Simulation summary

C on Si's site near the interface of SiO2 on 4H-SiC(1-100), 0.3 Å into the 4H-SiC from interface 2, at a site bonded to 3 C + 1 O by HSE06 hybrid DFT (remark: one site in one model; a metastable level; this method missed its lab check) -> defect level (+1/0) above E_V of 4H-SiC 0.19 eV, ε(+1/0) relative to the conduction band minimum of 4H-SiC, measured downward 2.95 eV, +1/0 trap level above the valence band edge of amorphous SiO2 2.68 eV, depth of the (+1/0) defect level below the conduction band edge of amorphous SiO2 4.79 eV